Computed values

A F interstitial defect (F(i)) in wurtzite zinc oxide (-1 charge state, 1 × 10²⁰ defects per cm³, excluding scattering by free carriers, isotropic average) was studied in PBEsol (partly with r2SCAN force constants) + T-matrix and Boltzmann transport (remark: the same calculation in r2SCAN missed its lab check on dopants that give free carriers; the defect's scattering is probably a little low), where its kL (T = 200 K) equals 55.7 W/m-K, its kL (T = 400 K) equals 26.5 W/m-K and its kL (T = 600 K) equals 16.6 W/m-K. The oxygen monovacancy (V_O) in indium gallium zinc oxide (ZnInGaO4) (R3m, #160) (ordered structure, O site coordinated by 3 Ga and 1 Zn, neutral charge state, defect concentration 1×10²⁰ cm⁻³, directionally averaged) was studied in PBEsol (partly with r2SCAN force constants) + T-matrix and Boltzmann transport (remark: the same calculation in r2SCAN missed its lab check; the real, disordered material conducts heat much less well; a lower structure may have been missed; this charge state may not be the stable one), where its kL (T = 200 K) equals 32.0 W/m-K, its kL (T = 400 K) equals 14.3 W/m-K and its kL (T = 600 K) equals 9.21 W/m-K. Within PBEsol (partly with r2SCAN force constants) + T-matrix and Boltzmann transport, interstitial Li in β-Ga2O3 (C2/m) (charge +1, no free-carrier scattering, 1e20 defects/cm³, averaged over directions) (remark: the same calculation in r2SCAN missed its lab check on dopants that give free carriers; the defect's scattering is probably a little low) is found to have a kL (T = 200 K) of 23.0 W/m-K, a kL (T = 400 K) of 11.0 W/m-K and a kL (T = 600 K) of 7.33 W/m-K. Within r2SCAN + T-matrix and Boltzmann transport, an Au substitutional (AuSi) in diamond cubic silicon (Fd-3m, #227) (defect charge -1, concentration 1e20 cm⁻³, carrier-phonon scattering not included) (remark: this method missed its lab check on dopants that give free carriers; rough, as its electronic state depends on the k-points; sensitive to a small gap between the defect's levels) is found to have a kL (T = 200 K) of 54.8 W/m-K, a kL (T = 400 K) of 36.8 W/m-K and a kL (T = 600 K) of 28.4 W/m-K. A substitutional Mn impurity at the Si site (MnSi) in 4H-silicon carbide (4H structure, k site of the Si sublattice, defect charge -2, 5 unpaired spins, 1E20 defects/cm3, scattering by free electrons and holes omitted, mean over crystal directions) was studied in r2SCAN + T-matrix and Boltzmann transport (remark: this method missed its lab check on dopants that give free carriers; the defect's scattering is probably a little low; leaves out scattering by the defect's spin or reorientation), where its kL (T = 200 K) equals 376 W/m-K, its kL (T = 400 K) equals 149 W/m-K and its kL (T = 600 K) equals 99.1 W/m-K. V on Al's site in alpha-Al2O3 (R-3c) (charge -1, 3 unpaired electrons, no free-carrier scattering, 1e20 defects/cm³, averaged over directions) was studied in r2SCAN + T-matrix and Boltzmann transport (remark: this method missed its lab check on dopants that give free carriers; the defect's scattering is probably a little low; leaves out scattering by the defect's spin or reorientation), where its kL (T = 200 K) equals 62.2 W/m-K, its kL (T = 400 K) equals 24.6 W/m-K and its kL (T = 600 K) equals 16.1 W/m-K. Within HSE06 (partly with r2SCAN force constants) + T-matrix and Boltzmann transport, La on Si's site in β-Si3N4 (P63/m) (charge -1, La relaxed off the site, like an interstitial beside a vacancy, no free-carrier scattering, 1e20 defects/cm³, averaged over directions) (remark: the same calculation in r2SCAN missed its lab check on dopants that give free carriers; the defect's scattering is probably a little low; this method makes the pure crystal's conductivity far too high) is found to have a kL (T = 200 K) of 69.4 W/m-K, a kL (T = 400 K) of 46.8 W/m-K and a kL (T = 600 K) of 36.8 W/m-K. Within r2SCAN + T-matrix and Boltzmann transport, a substitutional Sn impurity at the Si site (SnSi) in zinc-blende GeSi (ordered approximant, 1×10²⁶ neutral defects/m³) (remark: this method missed its lab check; the real, disordered material conducts heat much less well) is found to have a kL (T = 200 K) of 72.2 W/m-K, a kL (T = 400 K) of 42.3 W/m-K and a kL (T = 600 K) of 31.4 W/m-K. A substitutional Ru impurity at the In site (RuIn) in zinc-blende indium phosphide (defect charge +1, concentration 1e20 cm⁻³, carrier-phonon scattering not included) was studied in HSE06 (partly with r2SCAN force constants) + T-matrix and Boltzmann transport (remark: the same calculation in r2SCAN missed its lab check on dopants that give free carriers; the defect's scattering is probably a little low; from a small supercell, whose images affect the defect strongly), where its kL (T = 200 K) equals 56.0 W/m-K, its kL (T = 400 K) equals 29.7 W/m-K and its kL (T = 600 K) equals 19.9 W/m-K. Within PBEsol (partly with r2SCAN force constants) + T-matrix and Boltzmann transport, a substitutional Cl impurity at the N site (ClN) in wurtzite aluminum nitride (+2 charge state, 1 × 10²⁰ defects per cm³, excluding scattering by free carriers, isotropic average) (remark: the same calculation in r2SCAN missed its lab check on dopants that give free carriers; the defect's scattering is probably a little low) is found to have a kL (T = 200 K) of 237 W/m-K, a kL (T = 400 K) of 113 W/m-K and a kL (T = 600 K) of 78.7 W/m-K. Within r2SCAN + T-matrix and Boltzmann transport, a substitutional Zr impurity at the Ga site (ZrGa) in ZB gallium arsenide (defect charge +1, concentration 1e20 cm⁻³, carrier-phonon scattering not included) (remark: this method missed its lab check on dopants that give free carriers; the defect's scattering is probably a little low) is found to have a kL (T = 200 K) of 33.0 W/m-K, a kL (T = 400 K) of 19.1 W/m-K and a kL (T = 600 K) of 13.4 W/m-K. Within HSE06 (partly with r2SCAN force constants) + T-matrix and Boltzmann transport, a substitutional S impurity at the O site (SO) in rutile germanium dioxide (defect charge q = 0, n_def = 1 × 10^20 cm^-3, orientation-averaged) (remark: the same calculation in r2SCAN missed its lab check) is found to have a kL (T = 200 K) of 65.5 W/m-K, a kL (T = 400 K) of 30.6 W/m-K and a kL (T = 600 K) of 20.3 W/m-K. Ag on C's site in C (Fd-3m) (neutral, 3 unpaired electrons, 1e20 defects/cm³) was studied in r2SCAN + T-matrix and Boltzmann transport (remark: this method missed its lab check; leaves out scattering by the defect's spin or reorientation), where its kL (T = 200 K) equals 670 W/m-K, its kL (T = 400 K) equals 472 W/m-K and its kL (T = 600 K) equals 418 W/m-K. Within r2SCAN + T-matrix and Boltzmann transport, a substitutional Cl impurity at the P site (ClP) in zinc-blende aluminum phosphide (F-43m, #216) (defect charge +2, concentration 1e20 cm⁻³, carrier-phonon scattering not included) (remark: this method missed its lab check on dopants that give free carriers; the defect's scattering is probably a little low) is found to have a kL (T = 200 K) of 72.1 W/m-K, a kL (T = 400 K) of 40.5 W/m-K and a kL (T = 600 K) of 28.3 W/m-K. Within HSE06 (partly with r2SCAN force constants) + T-matrix and Boltzmann transport, a substitutional B impurity at the Mg site (BMg) in magnesium oxide (MgO) (Fm-3m, #225) (off-centre B configuration, q = -1, n_def = 1 × 10^20 cm^-3, phonon–electron scattering omitted) (remark: the same calculation in r2SCAN missed its lab check on dopants that give free carriers; the defect's scattering is probably a little low) is found to have a kL (T = 200 K) of 52.5 W/m-K, a kL (T = 400 K) of 29.0 W/m-K and a kL (T = 600 K) of 19.8 W/m-K. W on Hf's site in monoclinic HfO2 (P21/c) (charge +2, no free-carrier scattering, 1e20 defects/cm³, averaged over directions) was studied in HSE06 (partly with r2SCAN force constants) + T-matrix and Boltzmann transport (remark: the same calculation in r2SCAN missed its lab check on dopants that give free carriers; the defect's scattering is probably a little low; the change in the bonds probably reaches beyond the atoms calculated; the host's anharmonic force constants fit less well than usual), where its kL (T = 200 K) equals 18.7 W/m-K, its kL (T = 400 K) equals 8.95 W/m-K and its kL (T = 600 K) equals 6.10 W/m-K. Cr on B's site in zinc-blende BP (F-43m) (neutral, 3 unpaired electrons, 1e20 defects/cm³) was studied in PBEsol (partly with r2SCAN force constants) + T-matrix and Boltzmann transport (remark: the same calculation in r2SCAN missed its lab check; leaves out scattering by the defect's spin or reorientation; rough, as its electronic state depends on the k-points; sensitive to a small gap between the defect's levels), where its kL (T = 200 K) equals 110 W/m-K, its kL (T = 400 K) equals 76.5 W/m-K and its kL (T = 600 K) equals 60.8 W/m-K. A substitutional Zn impurity at the Sn site (ZnSn) in rutile tin dioxide (-2 charge state, 1 × 10²⁰ defects per cm³, excluding scattering by free carriers, isotropic average) was studied in r2SCAN + T-matrix and Boltzmann transport (remark: this method missed its lab check on dopants that give free carriers; the defect's scattering is probably a little low; the change in the bonds probably reaches beyond the atoms calculated), where its kL (T = 200 K) equals 60.3 W/m-K, its kL (T = 400 K) equals 28.9 W/m-K and its kL (T = 600 K) equals 19.0 W/m-K. Within PBEsol (partly with r2SCAN force constants) + T-matrix and Boltzmann transport, a substitutional Be impurity at the B site (BeB) in boron nitride (BN) (F-43m, #216) (defect charge -1, concentration 1e20 cm⁻³, carrier-phonon scattering not included) (remark: the same calculation in r2SCAN missed its lab check on dopants that give free carriers; the defect's scattering is probably a little low) is found to have a kL (T = 200 K) of 1480 W/m-K, a kL (T = 400 K) of 552 W/m-K and a kL (T = 600 K) of 394 W/m-K. Within HSE06 (partly with r2SCAN force constants) + T-matrix and Boltzmann transport, a Rh substitutional (RhGe) in diamond-cubic germanium (Fd-3m, #227) (defect charge -1, concentration 1e20 cm⁻³, carrier-phonon scattering not included) (remark: the same calculation in r2SCAN missed its lab check on dopants that give free carriers; rough, as its electronic state depends on the k-points; rough, as an atom is too loosely held to be harmonic; the force constants are rough) is found to have a kL (T = 200 K) of 25.2 W/m-K, a kL (T = 400 K) of 17.7 W/m-K and a kL (T = 600 K) of 13.7 W/m-K. Within HSE06 (partly with r2SCAN force constants) + T-matrix and Boltzmann transport, an Al interstitial defect (Al(i)) in cubic boron arsenide (defect charge +1, concentration 1e20 cm⁻³, carrier-phonon scattering not included) (remark: the same calculation in r2SCAN missed its lab check on dopants that give free carriers; rough, as its electronic state depends on the k-points; the force constants are rough) is found to have a kL (T = 200 K) of 196 W/m-K, a kL (T = 400 K) of 107 W/m-K and a kL (T = 600 K) of 83.0 W/m-K. B on Ga's site in zinc-blende GaSb (F-43m) (neutral, 1e20 defects/cm³) was studied in PBEsol (partly with r2SCAN force constants) + T-matrix and Boltzmann transport (remark: the same calculation in r2SCAN missed its lab check; the host's gap nearly or wholly closes in this functional), where its kL (T = 200 K) equals 30.3 W/m-K, its kL (T = 400 K) equals 15.7 W/m-K and its kL (T = 600 K) equals 10.1 W/m-K. Within HSE06 (partly with r2SCAN force constants) + T-matrix and Boltzmann transport, a substitutional Ge impurity at the Al site (GeAl) in zinc-blende aluminum arsenide (defect charge +1, concentration 1e20 cm⁻³, carrier-phonon scattering not included) (remark: the same calculation in r2SCAN missed its lab check on dopants that give free carriers; the defect's scattering is probably a little low) is found to have a kL (T = 200 K) of 88.6 W/m-K, a kL (T = 400 K) of 47.2 W/m-K and a kL (T = 600 K) of 31.7 W/m-K. A substitutional Ba impurity at the Ga site (BaGa) in hexagonal gallium nitride (-1 charge state, 1 × 10²⁰ defects per cm³, excluding scattering by free carriers, isotropic average) was studied in r2SCAN + T-matrix and Boltzmann transport (remark: this method missed its lab check on dopants that give free carriers; the defect's scattering is probably a little low), where its kL (T = 200 K) equals 107 W/m-K, its kL (T = 400 K) equals 66.8 W/m-K and its kL (T = 600 K) equals 51.1 W/m-K.